Within HSEsol, the Mg₃HfTi₂N₆ (010) surface (space group C2/m) (13.8 Å thick film) is found to have an ionization energy of 5.04 eV. A nanosheet of Pt₃S₂Se₄ was studied in DFT (PBEsol), where its ionization energy equals 5.78 eV.